Relaxed structures from a DFT study of interstitial Mn in HfZrO4 (P-1)

They can include metastable forms and reference structures, such as a clean host or a free molecule. Learned potentials proposed many of the starting structures, and made any amorphous part.

A periodic cell (Hf24MnO96Zr24, charge +2, atomic moments summing to 2.9 μB), relaxed in r2SCAN with forces of up to 0.10 eV/Å left:
145
Lattice="4.2063 -10.4216 -5.2528 -4.2767 -10.3946 5.2606 -6.9153 -0.0147 -10.4522" pbc="T T T"
Zr -3.592 -10.656 -14.18
O -2.5 -9.067 -12.969
O -4.304 -6.097 -12.262
O -4.28 -11.288 -12.227
Zr -0.921 -10.208 -11.993
Hf -3.123 -7.599 -11.557
Hf -3.142 -12.823 -11.536
O -4.876 -13.879 -11.254
O -4.844 -8.666 -11.262
O -6.735 -16.901 -10.561
O -1.583 -11.698 -10.567
O -6.704 -6.5 -10.565
O -6.677 -1.294 -10.569
O -6.725 -11.704 -10.549
O -2.052 -9.15 -10.34
O -3.89 -6.954 -9.657
O -3.931 -17.359 -9.649
O -3.898 -12.153 -9.601
Hf -5.656 -18.437 -9.36
Hf -5.624 -13.235 -9.368
Hf -5.622 -7.997 -9.384
Hf -0.47 -8.036 -9.384
Hf -5.603 -2.83 -9.358
Zr -7.913 -10.637 -8.976
Zr -7.859 -15.838 -8.917
Zr -2.751 -15.835 -8.937
Zr -2.705 -10.614 -8.947
Zr -2.705 -5.452 -8.942
Zr -7.824 -5.436 -8.927
O 0.678 -9.561 -8.672
O -4.483 -9.548 -8.662
O -4.423 -4.341 -8.655
O -4.461 -14.743 -8.649
O -6.3 -11.763 -7.972
O -1.106 -6.575 -7.962
O -6.273 -16.968 -7.941
O -1.171 -11.79 -7.941
O -6.241 -6.558 -7.943
O -6.213 -1.366 -7.944
O -6.847 -9.008 -7.767
O -6.762 -14.253 -7.713
O -1.622 -14.282 -7.733
O -1.625 -9.067 -7.715
O -6.731 -3.853 -7.71
O -3.451 -16.491 -7.016
O -8.558 -11.267 -7.008
O 1.695 -11.306 -7.041
O -8.552 -6.068 -7.004
O -3.428 -6.122 -7.022
O -3.444 -11.243 -6.916
Zr -5.401 -10.2 -6.873
Zr -5.178 -15.395 -6.733
Zr -0.01 -10.199 -6.748
Zr -5.145 -4.986 -6.744
Hf -2.289 -18.011 -6.311
Hf -2.206 -12.888 -6.32
Hf -7.437 -12.819 -6.297
Hf -7.422 -7.575 -6.296
Hf -2.204 -7.569 -6.323
O 1.167 -8.673 -6.051
O -4.002 -19.085 -6.023
O -9.133 -13.879 -6.005
O -3.97 -13.864 -6.021
O -9.122 -8.661 -6.017
O -3.941 -8.749 -6.023
O -3.953 -3.469 -6.033
O -5.84 -16.895 -5.319
O -0.715 -16.899 -5.35
O -5.847 -11.698 -5.347
O -0.674 -11.709 -5.309
O -5.807 -6.497 -5.321
O -0.674 -6.485 -5.348
Mn -3.491 -10.415 -5.223
O -6.31 -14.345 -5.098
O -1.177 -14.333 -5.124
O -6.31 -9.121 -5.137
O -1.138 -9.133 -5.099
O -6.27 -3.932 -5.095
O -1.144 -3.936 -5.126
O -3.032 -17.362 -4.412
O -8.152 -12.157 -4.395
O 2.138 -12.17 -4.428
O -3.044 -12.082 -4.422
O -3.015 -6.966 -4.424
O 2.148 -6.951 -4.44
O -2.983 -1.746 -4.422
Hf -4.781 -13.261 -4.122
Hf 0.437 -13.256 -4.149
Hf 0.453 -8.011 -4.148
Hf -4.778 -7.943 -4.125
Hf -4.696 -2.819 -4.135
Zr -1.84 -15.845 -3.702
Zr -6.975 -10.631 -3.697
Zr -1.807 -5.435 -3.712
Zr -1.583 -10.63 -3.572
O -3.541 -9.588 -3.529
O 1.568 -14.763 -3.441
O -3.557 -14.709 -3.423
O 1.573 -9.564 -3.438
O -8.68 -9.525 -3.405
O -3.534 -4.339 -3.43
O -0.254 -16.977 -2.735
O -5.359 -11.764 -2.731
O -0.138 -11.823 -2.679
O -0.223 -6.578 -2.733
O -5.363 -6.549 -2.712
O -0.772 -19.464 -2.501
O -5.879 -14.256 -2.484
O -0.744 -14.273 -2.503
O -0.685 -9.068 -2.474
O -5.814 -9.04 -2.504
O -0.712 -3.863 -2.504
O -2.562 -16.489 -1.791
O -7.663 -11.269 -1.774
O -2.501 -11.283 -1.783
O -2.524 -6.088 -1.796
Zr -4.28 -15.378 -1.504
Zr 0.84 -15.394 -1.518
Zr -4.28 -10.217 -1.499
Zr 0.928 -10.194 -1.469
Zr -4.234 -4.996 -1.508
Zr 0.874 -4.992 -1.529
Hf -1.382 -18.001 -1.088
Hf -6.515 -12.794 -1.062
Hf -1.362 -12.834 -1.062
Hf -1.361 -7.595 -1.077
Hf -1.329 -2.393 -1.086
O -3.094 -13.876 -0.789
O -3.086 -8.677 -0.844
O -3.054 -3.472 -0.796
O -4.933 -11.681 -0.105
O -0.308 -19.537 0.123
O -0.28 -14.331 0.12
O -5.401 -9.133 0.121
O -0.26 -9.127 0.104
O -0.25 -3.929 0.116
O -2.14 -12.164 0.817
O -2.109 -6.951 0.809
Hf -3.862 -13.231 1.112
Hf -3.843 -8.008 1.09
Zr -6.064 -10.623 1.548
O -2.681 -14.733 1.816
O -2.704 -9.543 1.781
O -4.485 -11.763 2.524
Zr -3.393 -10.175 3.734

A periodic cell (Hf24MnO96Zr24, charge +4, atomic moments summing to 2.9 μB), relaxed in r2SCAN:
145
Lattice="4.2063 -10.4216 -5.2528 -4.2767 -10.3946 5.2606 -6.9153 -0.0147 -10.4522" pbc="T T T"
Zr -3.668 -10.688 -14.168
O -2.56 -9.127 -13.018
O -4.348 -11.329 -12.251
O -4.249 -6.099 -12.265
Zr -1.023 -10.329 -11.972
Hf -3.188 -12.839 -11.541
Hf -3.147 -7.645 -11.547
O -4.855 -8.703 -11.266
O -4.874 -13.909 -11.237
O -6.778 -16.922 -10.565
O -1.609 -11.726 -10.565
O -6.675 -6.5 -10.552
O -6.698 -11.729 -10.549
O -6.681 -1.309 -10.549
O -2.003 -9.163 -10.37
O -3.869 -6.981 -9.654
O -3.9 -12.192 -9.628
Hf -5.944 -18.468 -9.526
O -3.905 -17.502 -9.497
Hf -5.607 -8.038 -9.366
Hf -0.511 -7.995 -9.357
Hf -5.613 -2.842 -9.371
Hf -5.611 -13.258 -9.347
Zr -7.904 -15.843 -8.918
Zr -2.631 -15.742 -8.935
Zr -7.814 -10.669 -8.922
Zr -2.727 -10.655 -8.92
Zr -7.802 -5.43 -8.9
Zr -2.711 -5.436 -8.945
O 0.685 -9.518 -8.742
O -4.433 -4.344 -8.661
O -4.421 -14.807 -8.634
O -4.444 -9.556 -8.647
O -1.127 -11.781 -7.955
O -1.108 -6.561 -7.969
Mn -3.791 -18.357 -7.875
O -6.165 -17.09 -7.934
O -6.253 -11.808 -7.929
O -6.236 -6.59 -7.922
O -6.227 -1.37 -7.935
O -6.737 -14.311 -7.702
O -1.636 -14.274 -7.731
O -6.755 -9.075 -7.716
O -1.619 -9.048 -7.747
O -6.734 -3.859 -7.709
O -3.442 -16.701 -7.081
O -8.56 -11.301 -6.995
O -3.431 -11.298 -7.004
O 1.695 -11.278 -7.049
O -3.415 -6.079 -7.02
O -8.529 -6.098 -6.918
Zr -0.054 -10.204 -6.768
Zr -5.213 -15.39 -6.712
Zr -5.155 -10.205 -6.734
Zr -5.136 -4.985 -6.749
Hf -7.405 -12.82 -6.303
Hf -2.259 -12.804 -6.294
Hf -7.374 -7.662 -6.32
Hf -2.239 -7.59 -6.317
O -4.038 -19.006 -6.167
O 1.096 -8.655 -6.085
Hf -1.998 -17.912 -6.045
O -3.949 -13.955 -6.002
O -9.113 -13.89 -6
O -9.157 -8.674 -5.998
O -3.977 -8.654 -6.017
O -3.955 -3.452 -6.036
O -5.828 -16.897 -5.322
O -5.825 -11.723 -5.318
O -0.708 -11.675 -5.329
O -5.872 -6.482 -5.29
O -0.681 -6.478 -5.339
O -0.57 -16.808 -5.224
O -6.308 -14.34 -5.1
O -1.173 -14.311 -5.109
O -6.302 -9.166 -5.121
O -1.202 -9.134 -5.108
O -6.251 -3.921 -5.101
O -1.148 -3.912 -5.117
O -3.008 -17.313 -4.412
O 2.114 -12.184 -4.429
O -8.177 -12.119 -4.404
O -3.041 -12.121 -4.404
O 2.152 -7.003 -4.433
O -3 -6.928 -4.415
O -2.994 -1.715 -4.436
Hf -4.706 -7.949 -4.172
Hf -4.734 -13.233 -4.12
Hf 0.398 -13.223 -4.134
Hf 0.394 -8.028 -4.144
Hf -4.675 -2.8 -4.127
Zr -6.934 -10.703 -3.738
Zr -1.832 -10.617 -3.712
Zr -1.773 -5.417 -3.699
Zr -1.806 -15.754 -3.625
O 1.534 -9.567 -3.45
O 1.566 -14.765 -3.425
O -3.558 -14.711 -3.392
O -8.72 -9.43 -3.391
O -3.503 -4.299 -3.413
O -3.742 -9.528 -3.335
O -0.255 -16.978 -2.679
O -0.275 -11.763 -2.731
O -5.392 -11.695 -2.693
O -0.194 -6.571 -2.724
O -6.335 -8.741 -2.589
O -5.254 -6.501 -2.634
O -0.759 -19.465 -2.528
O -0.726 -14.258 -2.477
O -5.877 -14.214 -2.483
O -0.766 -9.053 -2.496
O -0.681 -3.854 -2.494
O -2.581 -16.455 -1.768
O -7.71 -11.241 -1.791
O -2.473 -6.049 -1.756
O -2.502 -11.261 -1.736
Zr -4.315 -15.356 -1.482
Zr 0.866 -15.407 -1.515
Zr 0.836 -10.197 -1.516
Zr 0.885 -5.001 -1.509
Zr -4.177 -4.935 -1.499
Zr -4.152 -10.253 -1.429
Hf -1.475 -18.008 -1.132
Hf -6.524 -12.773 -1.054
Hf -1.332 -7.59 -1.068
Hf -1.328 -2.389 -1.084
Hf -1.344 -12.829 -1.042
O -3.094 -13.855 -0.783
O -3.083 -8.627 -0.763
O -3.053 -3.416 -0.79
O -4.938 -11.679 -0.068
O -0.429 -19.601 0.049
O -0.274 -14.353 0.133
O -5.373 -9.106 0.111
O -0.258 -9.145 0.117
O -0.248 -3.934 0.121
O -2.115 -12.158 0.836
O -2.039 -6.973 0.886
Hf -3.843 -13.216 1.116
Hf -3.733 -8.01 1.188
Zr -6.077 -10.616 1.567
O -2.676 -14.754 1.805
O -2.641 -9.568 1.818
O -4.482 -11.758 2.534
Zr -3.397 -10.236 3.702

A periodic cell (Hf24MnO96Zr24, charge +3, atomic moments summing to 3.8 μB), relaxed in r2SCAN:
145
Lattice="4.2063 -10.4216 -5.2528 -4.2767 -10.3946 5.2606 -6.9153 -0.0147 -10.4522" pbc="T T T"
Zr -3.662 -10.69 -14.173
O -2.544 -9.109 -13.024
O -4.338 -11.321 -12.257
O -4.276 -6.092 -12.266
Zr -0.999 -10.314 -11.985
Hf -3.154 -7.629 -11.561
Hf -3.181 -12.834 -11.547
O -4.853 -8.7 -11.269
O -4.873 -13.904 -11.249
O -6.785 -16.922 -10.588
O -6.708 -11.719 -10.558
O -1.602 -11.721 -10.574
O -6.678 -6.497 -10.559
O -6.681 -1.307 -10.554
O -1.992 -9.157 -10.387
O -3.87 -6.977 -9.663
O -3.904 -12.177 -9.642
Hf -5.938 -18.461 -9.539
O -3.945 -17.442 -9.526
Hf -5.621 -13.246 -9.36
Hf -5.607 -8.033 -9.367
Hf -0.485 -7.998 -9.376
Hf -5.596 -2.835 -9.373
Zr -7.903 -15.836 -8.926
Zr -2.65 -15.744 -8.947
Zr -7.819 -10.663 -8.926
Zr -2.722 -10.645 -8.933
Zr -7.805 -5.43 -8.907
Zr -2.704 -5.44 -8.949
O -4.443 -9.549 -8.653
O 0.683 -9.535 -8.738
O -4.426 -4.345 -8.663
O -4.433 -14.78 -8.642
O -6.231 -17.04 -7.963
O -1.129 -11.78 -7.968
O -1.105 -6.57 -7.981
O -6.253 -11.793 -7.936
O -6.237 -6.584 -7.928
O -6.221 -1.363 -7.94
Mn -3.934 -18.248 -7.844
O -1.619 -9.052 -7.753
O -6.754 -14.285 -7.71
O -1.637 -14.273 -7.741
O -6.751 -9.066 -7.701
O -6.728 -3.856 -7.713
O -3.449 -16.631 -7.048
O -8.563 -11.298 -7.004
O -3.43 -11.291 -7.017
O 1.7 -11.282 -7.048
O -3.413 -6.087 -7.027
O -8.538 -6.098 -6.941
Zr -0.052 -10.205 -6.773
Zr -5.223 -15.366 -6.723
Zr -5.153 -10.196 -6.733
Zr -5.134 -4.991 -6.748
Hf -7.405 -12.8 -6.296
Hf -2.261 -12.801 -6.307
Hf -7.373 -7.639 -6.307
Hf -2.249 -7.602 -6.315
O -3.977 -19.022 -6.148
O 1.106 -8.657 -6.09
O -9.111 -13.881 -6
O -3.963 -13.931 -6.023
O -9.151 -8.676 -5.999
O -3.986 -8.658 -6.018
O -3.951 -3.46 -6.038
O -5.827 -16.896 -5.342
O -5.821 -11.702 -5.321
O -0.697 -11.689 -5.346
O -5.866 -6.48 -5.293
O -0.685 -6.482 -5.348
O -6.311 -14.334 -5.103
O -1.175 -14.326 -5.125
O -6.305 -9.138 -5.081
O -1.181 -9.139 -5.121
O -6.255 -3.916 -5.106
O -1.148 -3.916 -5.124
O -2.985 -17.349 -4.423
O 2.113 -12.186 -4.433
O -8.167 -12.107 -4.398
O -3.024 -12.149 -4.421
O 2.147 -6.992 -4.442
O -3.004 -6.936 -4.412
O -2.984 -1.73 -4.433
Hf 0.396 -8.029 -4.151
Hf -4.728 -13.234 -4.127
Hf 0.39 -13.227 -4.142
Hf -4.704 -8.003 -4.122
Hf -4.676 -2.801 -4.134
Zr -1.819 -15.783 -3.665
Zr -6.909 -10.674 -3.703
Zr -1.822 -10.631 -3.713
Zr -1.784 -5.425 -3.709
O 1.548 -9.561 -3.456
O 1.565 -14.76 -3.434
O -3.568 -14.732 -3.415
O -3.59 -9.544 -3.413
O -8.687 -9.418 -3.382
O -3.518 -4.313 -3.423
O -0.259 -16.974 -2.704
O -0.251 -11.77 -2.729
O -5.377 -11.746 -2.712
O -0.203 -6.567 -2.733
O -5.308 -6.524 -2.655
O -0.752 -19.464 -2.515
O -0.74 -14.258 -2.494
O -5.879 -14.238 -2.485
O -0.741 -9.054 -2.496
O -5.924 -8.978 -2.461
O -0.694 -3.849 -2.5
O -2.582 -16.461 -1.786
O -7.7 -11.256 -1.782
O -2.537 -11.272 -1.773
O -2.488 -6.058 -1.771
Zr -4.314 -15.368 -1.494
Zr 0.851 -15.395 -1.527
Zr -4.232 -10.194 -1.493
Zr 0.842 -10.195 -1.52
Zr 0.878 -4.989 -1.516
Zr -4.193 -4.942 -1.507
Hf -1.473 -18.005 -1.141
Hf -6.512 -12.785 -1.06
Hf -1.372 -12.803 -1.069
Hf -1.338 -7.591 -1.078
Hf -1.33 -2.392 -1.086
Hf -6.191 -7.561 -0.869
O -3.099 -13.863 -0.793
O -3.09 -8.627 -0.787
O -3.054 -3.432 -0.796
O -4.942 -11.665 -0.089
O -0.425 -19.599 0.049
O -4.788 -6.411 -0.011
O -0.277 -14.349 0.121
O -0.257 -9.138 0.119
O -0.245 -3.93 0.119
O -5.347 -9.107 0.169
O -2.118 -12.152 0.824
O -2.045 -6.965 0.864
Hf -3.846 -13.211 1.102
Hf -3.741 -8.012 1.177
Zr -6.069 -10.621 1.561
O -2.682 -14.74 1.807
O -2.635 -9.555 1.819
O -4.478 -11.757 2.527
Zr -3.396 -10.229 3.701

A periodic cell (Hf24MnO96Zr24, charge -1, atomic moments summing to 2.1 μB), relaxed in r2SCAN:
145
Lattice="4.2063 -10.4216 -5.2528 -4.2767 -10.3946 5.2606 -6.9153 -0.0147 -10.4522" pbc="T T T"
Zr -3.598 -10.651 -14.179
O -2.504 -9.07 -12.969
O -4.319 -11.298 -12.261
O -4.288 -6.106 -12.244
Zr -0.917 -10.198 -11.994
Hf -3.154 -12.813 -11.556
Hf -3.121 -7.613 -11.548
O -4.872 -13.893 -11.275
O -4.836 -8.685 -11.266
O -6.725 -16.912 -10.567
O -6.698 -11.707 -10.578
O -1.579 -11.696 -10.59
O -6.691 -6.495 -10.562
O -6.675 -1.283 -10.566
O -2.049 -9.143 -10.347
O -3.899 -12.162 -9.657
O -3.911 -17.357 -9.649
O -3.877 -6.958 -9.645
Hf -5.633 -18.431 -9.356
Hf -5.632 -13.233 -9.372
Hf -5.595 -8.026 -9.365
Hf -0.464 -8.03 -9.393
Hf -5.598 -2.826 -9.374
Zr -2.729 -15.818 -8.954
Zr -7.843 -15.864 -8.92
Zr -7.752 -10.621 -8.888
Zr -2.7 -10.644 -8.946
Zr -7.847 -5.45 -8.939
Zr -2.688 -5.43 -8.95
O -4.465 -14.732 -8.669
O -4.434 -9.555 -8.668
O 0.714 -9.501 -8.68
O -4.427 -4.341 -8.675
O -1.104 -11.766 -7.974
O -6.242 -6.556 -7.958
O -1.112 -6.569 -7.974
O -6.223 -1.363 -7.954
O -6.264 -16.978 -7.945
O -6.186 -11.81 -7.913
O -6.78 -14.273 -7.718
O -1.625 -14.245 -7.737
O -1.61 -9.06 -7.733
O -6.701 -9.037 -7.707
O -6.727 -3.85 -7.721
O 1.74 -11.287 -7.058
O -3.464 -16.435 -7.047
O -3.405 -11.275 -7.015
O -8.526 -11.245 -6.974
O -8.551 -6.085 -7.012
O -3.41 -6.08 -7.028
Zr 0.002 -10.191 -6.784
Zr -5.141 -4.978 -6.751
Zr -5.185 -15.374 -6.738
Zr -5.147 -10.194 -6.734
Hf -2.31 -17.97 -6.359
Hf -7.396 -12.796 -6.304
Hf -2.25 -12.792 -6.313
Hf -7.37 -7.586 -6.308
Hf -2.239 -7.605 -6.324
O -4.061 -19.021 -6.072
O -3.944 -3.453 -6.053
O -9.125 -13.869 -6.026
O -3.983 -13.855 -6.027
O -9.081 -8.66 -5.989
O -3.967 -8.66 -6.043
O 1.176 -8.68 -6.044
O -0.738 -16.858 -5.368
O -0.667 -6.507 -5.351
O -5.852 -16.87 -5.326
O -5.827 -11.682 -5.318
O -0.686 -11.681 -5.348
O -5.809 -6.476 -5.345
O -6.307 -14.317 -5.098
O -1.172 -14.316 -5.115
O -6.29 -9.129 -5.125
O -1.151 -9.139 -5.119
O -1.159 -3.972 -5.135
O -6.254 -3.913 -5.107
O -3.071 -17.296 -4.447
O -8.151 -12.157 -4.398
O 2.126 -12.153 -4.443
O -3.012 -12.14 -4.404
O 2.152 -6.974 -4.432
O -3.004 -6.945 -4.43
O -2.947 -1.735 -4.44
Hf 0.398 -13.215 -4.151
Hf -4.735 -13.214 -4.126
Hf -4.733 -8.009 -4.146
Hf 0.416 -8.033 -4.15
Hf -4.667 -2.791 -4.143
Zr -1.839 -15.834 -3.717
Zr -6.965 -10.622 -3.707
Zr -1.824 -10.621 -3.691
Zr -1.813 -5.451 -3.71
O -3.567 -14.72 -3.416
O 1.558 -14.732 -3.446
O -8.701 -9.545 -3.42
O -3.548 -9.512 -3.449
O 1.584 -9.543 -3.441
O -3.529 -4.32 -3.439
O -0.277 -16.969 -2.74
O -5.391 -11.759 -2.721
O -0.24 -11.764 -2.73
O -0.221 -6.58 -2.729
O -5.348 -6.524 -2.737
O -5.923 -8.991 -2.556
O -0.752 -19.455 -2.462
O -5.876 -14.246 -2.48
O -0.745 -14.246 -2.495
O -0.725 -9.062 -2.497
O -0.706 -3.875 -2.497
O -2.574 -16.493 -1.792
O -7.67 -11.258 -1.77
O -2.519 -6.055 -1.796
O -2.553 -11.28 -1.732
Zr -4.352 -10.146 -1.561
Zr -4.3 -15.398 -1.514
Zr 0.839 -15.397 -1.536
Zr 0.861 -10.181 -1.516
Zr -4.249 -4.963 -1.509
Zr 0.886 -5.008 -1.508
Hf -1.387 -17.991 -1.087
Hf -6.5 -12.775 -1.051
Hf -1.37 -12.806 -1.075
Hf -1.369 -7.591 -1.077
Hf -1.329 -2.382 -1.094
O -3.093 -13.895 -0.783
O -3.111 -8.588 -0.849
O -3.056 -3.442 -0.803
O -4.867 -11.717 -0.09
O -5.602 -9.012 0.044
O -0.283 -19.531 0.131
O -0.272 -14.354 0.11
O -0.227 -9.108 0.108
O -0.248 -3.923 0.115
Mn -3.286 -10.735 0.707
O -2.127 -6.92 0.792
O -2.034 -12.324 0.937
Hf -3.902 -8.047 1.038
Hf -3.846 -13.349 1.129
Zr -5.97 -10.567 1.523
O -2.693 -14.84 1.817
O -2.535 -9.376 1.874
O -4.398 -11.793 2.525
Zr -3.359 -10.149 3.766

A periodic cell (Hf12MnO48Zr12, charge -2, atomic moments summing to 1 μB), relaxed in r2SCAN with forces of up to 0.11 eV/Å left:
73
Lattice="-6.0065 5.1987 -5.2178 -6.0416 -5.2094 -5.2139 -3.3502 0.0228 10.493" pbc="T T T"
O -8.529 -0.874 -7.067
Zr -10.264 0.207 -6.777
Hf -7.354 -2.386 -6.297
Hf -7.33 2.767 -6.311
O -9.061 1.715 -6.047
O -10.955 -1.279 -5.344
O -6.258 -3.989 -5.161
O -6.217 1.227 -5.134
O -11.385 1.262 -5.122
O -8.263 -1.605 -4.518
O -8.071 3.345 -4.416
Hf -9.892 -2.807 -4.151
Hf -9.806 2.341 -4.134
Zr -12.045 -0.217 -3.701
Zr -6.871 4.872 -3.729
Mn -7.345 -3.04 -3.558
Zr -6.849 -0.354 -3.604
O -8.663 0.827 -3.408
O -10.479 -1.347 -2.699
O -5.252 3.794 -2.726
O -5.078 -1.314 -2.641
O -5.873 -3.889 -2.524
O -5.792 1.35 -2.506
O -10.979 1.358 -2.488
O -12.769 -0.872 -1.769
O -2.417 -0.844 -1.759
O -7.587 4.339 -1.778
O -7.543 -0.681 -1.602
Zr -14.497 0.224 -1.489
Zr -9.35 0.243 -1.507
Zr -4.215 0.208 -1.489
Hf -6.473 -2.362 -1.117
Hf -6.439 2.795 -1.097
O -8.204 -3.457 -0.815
O -8.218 1.83 -0.82
O -3.052 1.776 -0.831
O -10.021 -1.278 -0.101
O -4.862 -1.279 -0.061
O -10.494 1.286 0.13
O -5.42 1.265 0.094
O -7.21 -1.765 0.849
O -12.349 -1.739 0.82
O -7.184 3.453 0.833
Hf -8.94 -2.804 1.097
Hf -8.911 2.394 1.096
Zr -11.173 -0.22 1.536
Zr -6.008 -0.245 1.518
O -2.723 0.721 1.688
O -7.782 -4.34 1.795
O -12.891 0.893 1.821
O -7.75 0.874 1.781
O -4.42 -1.378 2.524
O -9.559 -1.333 2.499
O -9.527 3.847 2.51
O -10.068 -3.825 2.73
O -10.06 1.364 2.74
O -4.935 1.357 2.745
O -6.727 -0.862 3.438
Zr -8.475 0.232 3.719
Zr -3.339 0.209 3.707
Hf -5.551 2.825 4.146
Hf -5.575 -2.374 4.16
O -7.283 -3.454 4.425
O -7.253 1.735 4.428
O -9.071 -1.263 5.078
O -3.985 -1.258 5.126
O -9.09 3.888 5.12
O -4.468 1.285 5.344
O -6.306 -1.697 6.041
Hf -8.087 -2.755 6.33
Hf -8.028 2.356 6.334
Zr -5.118 -0.206 6.775
O -6.825 0.899 7.06

A periodic cell (Hf24MnO96Zr24, atomic moments summing to 3 μB), relaxed in r2SCAN with forces of up to 0.12 eV/Å left:
145
Lattice="4.2063 -10.4216 -5.2528 -4.2767 -10.3946 5.2606 -6.9153 -0.0147 -10.4522" pbc="T T T"
Zr -3.606 -10.65 -14.174
O -2.529 -9.096 -12.968
O -4.333 -6.126 -12.279
O -4.386 -11.318 -12.227
Zr -0.926 -10.206 -11.98
Hf -3.156 -12.827 -11.532
Hf -3.148 -7.634 -11.543
O -4.89 -13.909 -11.258
O -4.848 -8.724 -11.238
O -6.737 -16.924 -10.559
O -6.688 -11.724 -10.566
O -1.549 -11.724 -10.585
O -6.715 -6.484 -10.569
O -6.691 -1.29 -10.561
O -1.981 -9.099 -10.361
Mn -4.847 -10.664 -10.143
O -3.923 -6.917 -9.677
O -3.92 -17.4 -9.648
O -3.847 -12.345 -9.545
Hf -5.652 -18.451 -9.359
Hf -5.656 -7.968 -9.382
Hf -0.456 -8.022 -9.383
Hf -5.601 -2.822 -9.359
Hf -5.65 -13.334 -9.339
Zr -7.881 -15.876 -8.918
Zr -2.728 -15.867 -8.944
Zr -7.852 -10.634 -8.933
Zr -2.614 -10.616 -8.918
Zr -7.852 -5.42 -8.923
Zr -2.703 -5.435 -8.95
O -4.504 -14.856 -8.672
O 0.684 -9.573 -8.695
O -4.406 -9.433 -8.604
O -4.43 -4.322 -8.647
O -6.234 -11.769 -7.973
O -1.117 -6.554 -7.974
O -6.294 -17.003 -7.937
O -1.066 -11.832 -7.935
O -6.265 -6.549 -7.948
O -6.249 -1.363 -7.94
O -6.769 -14.271 -7.705
O -1.653 -14.301 -7.734
O -6.754 -9.055 -7.728
O -1.581 -9.035 -7.737
O -6.744 -3.849 -7.706
O -3.442 -16.506 -7.011
O -8.565 -11.298 -7.022
O -3.416 -11.265 -7.011
O 1.722 -11.28 -7.032
O -8.568 -6.093 -7.004
O -3.436 -6.102 -7.04
Zr -0.022 -10.202 -6.756
Zr -5.179 -15.425 -6.725
Zr -5.162 -10.183 -6.72
Zr -5.152 -4.985 -6.739
Hf -2.273 -18.019 -6.316
Hf -7.405 -12.803 -6.294
Hf -2.276 -12.808 -6.34
Hf -7.396 -7.602 -6.301
Hf -2.257 -7.596 -6.332
O -4.005 -13.881 -6.053
O 1.152 -8.659 -6.08
O -3.975 -19.088 -6.029
O -9.117 -13.882 -5.997
O -9.105 -8.687 -6.01
O -3.965 -8.677 -6.019
O -3.939 -3.49 -6.027
O -0.713 -11.694 -5.355
O -0.693 -6.489 -5.364
O -5.849 -16.89 -5.315
O -0.706 -16.894 -5.344
O -5.838 -11.693 -5.332
O -5.818 -6.498 -5.333
O -1.168 -9.143 -5.152
O -6.32 -14.335 -5.094
O -1.183 -14.339 -5.125
O -6.291 -9.138 -5.105
O -6.267 -3.95 -5.105
O -1.13 -3.936 -5.121
O 2.106 -6.932 -4.471
O -3.017 -17.357 -4.412
O -3.037 -12.167 -4.435
O -8.162 -12.138 -4.404
O 2.101 -12.15 -4.428
O -3 -6.948 -4.418
O -2.972 -1.761 -4.414
Hf 0.381 -13.231 -4.164
Hf 0.374 -7.992 -4.191
Hf -4.754 -13.23 -4.136
Hf -4.726 -8.017 -4.134
Hf -4.707 -2.828 -4.127
Zr -1.873 -10.634 -3.758
Zr -1.839 -15.834 -3.712
Zr -6.961 -10.631 -3.682
Zr -1.813 -5.422 -3.709
O 1.572 -9.502 -3.501
O -3.578 -14.74 -3.435
O 1.549 -14.739 -3.44
O -3.59 -9.555 -3.444
O -8.695 -9.54 -3.394
O -3.537 -4.332 -3.419
O -0.292 -11.776 -2.774
O -0.262 -16.974 -2.731
O -5.374 -11.77 -2.716
O -5.348 -6.568 -2.713
O -0.213 -6.535 -2.743
O -0.828 -8.979 -2.582
O -0.758 -19.463 -2.497
O -5.88 -14.251 -2.476
O -0.749 -14.258 -2.5
O -5.863 -9.054 -2.48
O -0.71 -3.841 -2.499
O -2.563 -16.479 -1.795
O -7.678 -11.289 -1.766
O -2.54 -11.269 -1.796
O -2.53 -6.065 -1.791
Zr 0.722 -10.182 -1.707
Zr -4.294 -15.384 -1.514
Zr 0.825 -15.401 -1.521
Zr -4.279 -10.188 -1.504
Zr -4.267 -4.978 -1.504
Zr 0.875 -4.976 -1.533
Hf -1.396 -17.999 -1.09
Hf -6.513 -12.795 -1.059
Hf -1.389 -12.801 -1.085
Hf -1.378 -7.58 -1.093
Hf -1.342 -2.386 -1.081
O -3.099 -13.863 -0.803
O -3.096 -8.652 -0.807
O -3.064 -3.458 -0.796
O -4.935 -11.683 -0.097
O -0.312 -19.543 0.121
O -0.309 -14.367 0.114
O -5.397 -9.127 0.141
O -0.303 -9.117 0.081
O -0.254 -3.914 0.122
O -2.124 -12.137 0.801
O -2.118 -6.931 0.819
Hf -3.848 -13.214 1.108
Hf -3.832 -8.011 1.105
Zr -6.067 -10.628 1.543
O -2.669 -14.71 1.821
O -2.662 -9.523 1.808
O -4.469 -11.755 2.521
Zr -3.389 -10.178 3.73
